We ran HSE06 ΔSCF on r²SCAN+rVV10 geometries on an F atom (bonded to Mo, and to Zn of the surface; one of 2 alike) of intact adsorbed MoF6 on fluorinated ZnO(101̄0) (wurtzite) with F at 11.9 per nm² (adsorbed at an areal density of 0.75/nm²) (remark: its lab check passed, but had no case like this; the surface is metastable, as it has a lower form; partly dissociated, with a bond stretched by over 18%; at best metastable, as a reacted form is lower; a bond of the surface opens) and found that its F 1s core-level binding energy (CLBE, from the surface's pre-adsorption vacuum level, aligned to one measured peak) is 691.78 eV.